Ag1 Se1 Te2 (I4/mmm, tetragonal) by DFT-PBE -> density of states within about 0.4 eV of the Fermi energy 0.425 states/eV per atom, Γ-point frequency of the computational cell's topmost phonon branch 131.5 cm⁻¹
B2 Si1 V5 (I4/mcm, tetragonal) by rSCAN -> density of states within about 0.4 eV of the Fermi energy 0.437 states/eV per atom
ordered W0.5Mo0.5Te2 (P21/m, monoclinic), Se at the Te position (site 3 of 4), 1 in 16 by PBE+D3(BJ) -> density of states within about 0.4 eV of the Fermi energy 0.329 states/eV per atom
C3 Hf1 Ta2 (P-3m1, trigonal), neutral antisite Ta on the Hf sublattice, 24-atom cell by DFT (LDA) -> density of states within about 0.4 eV of the Fermi energy 0.305 states/eV per atom